Sc₂Ni₂Si (C2/c, monoclinic) by MACE-MPA-0 (machine-learned potential) => lowest optical phonon frequency at Γ (imaginary shown as negative) 109.3 1/cm
Sc₆PdSi₂ (P31m, trigonal), neutral palladium-on-scandium antisite defect (PdSc) (4-fold site), cell size N_atoms = 27 by r²SCAN => average outward breathing displacement of the defect's nearest neighbours 0.037 Å, maximum host-atom displacement 0.323 Å
Co₂Al₅ (R3̄m, rhombohedral) by GGA-PBEsol => lattice constant a 2.755 Å, cell parameter along the c axis 43.80 Å, crystal density 4.373 g cm⁻³, mean nearest-neighbor separation 2.527 Å, shortest interatomic contact 2.426 Å [expt.: Co2Al5 (P63/mmc): density 4.329 g/cm³ (X-ray)]
Mg₂SnSiN₄ (I4̄2m, tetragonal) by PET-OMAD-S+D3(BJ) (machine-learned potential) => c44 107.5 GPa, ν_H 0.285
AuGaSe2 (P42/m), (101) surface, 17.6 Å film by EV93 => CBM depth below vacuum 3.36 eV
Ir3PtGa4 (P4/mmm) by r²SCAN => N(E) within ~0.4 eV of E_F 0.234 states/eV per atom
Sr₂PbB₃P₃O₁₅ (C2, monoclinic) by revTPSS (remark: doubtful: it includes the strain energy of another functional's geometry) => mixing energy relative to PbBPO₅ and SrBPO₅ in the P3221 structure -0.545 meV atom⁻¹
SrAs (P6̄m2, hexagonal), neutral interstitial helium (Heᵢ), 32-atom simulation cell, As-rich chemical potentials by HSE (remark: doubtful: it includes the strain energy of another functional's geometry) => E_f 0.40 eV
NaCaLuH₆ (P6̄, hexagonal), neutral sodium-on-calcium antisite defect (NaCa), 54-atom simulation cell, with respect to the elemental phases by MS0 (remark: doubtful: it includes the strain energy of another functional's geometry) => E_f 3.94 eV
Ti₅Si₄ (P4₁2₁2, tetragonal), antimony-on-silicon substitution (SbSi) (site 2 of 2), 1 out of 16 by HSE => energy of substitution 0.92 eV
Ba₆MgPbO₂ (Fm3̄m, cubic) by r²SCAN => mean atomic volume 33.9 Å^3/atom
Rh₄Cu₂Ag₃ (Immm, orthorhombic) by SOGGA => reflectance at 589 nm 68.09 %, 589 nm refractive index 2.624, absorption index k at 589 nm 4.445, 193 nm refractive index 0.962, absorption index k at 193 nm 1.570
PdGaAl (100) (I4mm, tetragonal), 6.7 Å thin film by r²SCAN => specific surface energy 1.16 J/m^2
BaSbAsO₆ (112̄0) (P312, trigonal), 5.1 Å thin film by GGA-PBEsol => CBM depth below vacuum 4.49 eV
MoO₂Cl₂ (Cc, monoclinic), neutral missing chlorine atom (VCl) (site 2 of 2), 30-atom simulation cell, with respect to the elemental phases by r²SCAN (remark: doubtful: it includes the strain energy of another functional's geometry) => E_f 1.64 eV
TaAs (101̄0) (P6₃/mmc, hexagonal), 11.6 Å thin film by HSE => vacuum work function 4.43 eV